Computed values

| Formula | System | Method | Remark | E_seg at the most stable site vs. the same site type in bulk CuAl₂ (negative if bound) [eV] |
|---|---|---|---|---|
| θ-CuAl₂ symmetric tilt grain boundary (112)[11̄0] with substitutional Mo on Cu sites | 1.21 solute atoms per nm² | RPBE | not checked against measurements; may include another fault beside the boundary; a lower structure may exist | -0.84 |